First-principles data

PBEsol+DMFT run on trigonal Zr6FeSi2 in P31m, neutral Zr vacancy defect (Vac_Zr) (14-fold site), 27-atom cell finished: max. long-lived d moment (PM state) = 0.374 Bohr magnetons, largest unscreened (instantaneous) d-shell local moment = 1.843 Bohr magnetons
WC run on rhombohedral ZrTi6Sn4 in R-3m, neutral native Sn interstitial (Sn_i), 33-atom cell finished: DOS within ~0.4 eV of E_F = 0.952 states/eV per atom
rev-vdW-DF2 run on tetragonal CaCuPtGe2 in I-4m2 finished: calculated electronic band gap = 0.00 eV
GFN1-xTB (tight binding) run on Ge3SiC in Cm, Al substituting for Si (next to 1 C), 25% Al finished: DOS within ~0.4 eV of E_F = 0.129 states/eV per atom
r2SCAN meta-GGA run on YSeF in P63/mmc, (11-20) surface, 9.9 Å film finished: ionization energy = 6.52 eV
DFT-LDA run on monoclinic ordered Hf0.5Zr0.5SnS4 in P2/m finished: calculated electronic band gap = 0.00 eV
r2SCAN+rVV10 run on rhombohedral SrAg2Zn in R3m finished: DOS within ~0.2 eV of E_F = 0.412 states/eV per atom, average band velocity magnitude at E_F = 7.871 10⁵ m/s
r2SCAN meta-GGA run on triclinic SbAuF6 in P-1, neutral Au vacancy defect (Vac_Au), 32-atom cell, from the pure elements (remark: doubtful: it includes the strain energy of another functional's geometry) finished: formation energy E_f = -0.41 eV